1. Sr3Ir4Sn4 [I-42m], neutral H interstitial, 33-atom cell: r2SCAN meta-GGA DOS within ~0.4 eV of EF 0.420 states/eV per atom